near-interface H interstitial in the nitrided SiO2/4H-SiC(11-20) stack, interface 1, site 3.7 Å inside 4H-SiC, bonding (1C, 1Si) at +1 and 3Si at -1 by TASK (remark: one site in one model; the same calculation in HSE06 missed its lab check) => E(+1/-1) − EV in terms of the 4H-SiC valence band edge 1.56 eV